DFT results

A manganese-for-hafnium substitution in monoclinic HfO2 [P21/c, monoclinic] (most favourable atomic arrangement for each defect charge) was studied in HSE (remark: not checked against measurements), where its (0/1-) thermodynamic transition level above the valence band edge equals 1.91 eV, its pressure coefficient of the energy separation from the VBM up to the (0/-1) level equals 33 meV/GPa and its pressure coefficient of E_C − ε(0/-1) equals -33 meV/GPa.
Within r2SCAN with HSE06 band edges, interstitial Cr in 4H-SiC [P63mc] (remark: a lower state may be missing; less sure for a partly filled d or f shell; the host's gap may be too narrow) is found to have a (2+/1+) thermodynamic transition level above the valence band edge of 1.20 eV, a (2+/1+) thermodynamic transition level below the conduction band edge of 1.93 eV, a (1+/0) thermodynamic transition level above the valence band edge of 2.38 eV and a (1+/0) thermodynamic transition level below the conduction band edge of 0.75 eV.